{"formula": "KSn2AsF2", "sg": "P-6m2", "case": "at 2 GPa", "xc": "GGA-PBEsol", "lattice parameter a [Å]": 3.784, "lattice parameter c [Å]": 10.07, "D_calc [g cm⁻³]": 5.175, "mean NN distance [Å]": 2.740, "mean bond length between the Sn site and its 6 nearest neighbours [Å]": 2.781}
{"formula": "Lu2AsBi", "sg": "R-3m", "xc": "LDA", "N(E) within ~0.2 eV of E_F [states/eV per atom]": 0.193, "mean magnitude of the group velocity on the Fermi surface [10⁵ m/s]": 6.953}